GGA-PBEsol predicts that Zn3Cd4SeTe6 (Cm) has a mean distance from the Zn site to its 4 nearest neighbours of 2.630 Å.